{"compound": "MoPt3Si4", "space_group": "Pnma", "method": "r²SCAN", "resistivity times mean free path along worst axis [×10⁻¹⁶ Ω m²]": 59.0}
{"compound": "Ir3CaGe7", "space_group": "R-3c, No. 167", "method": "r²SCAN", "resistivity times mean free path along worst axis [×10⁻¹⁶ Ω m²]": 57.4}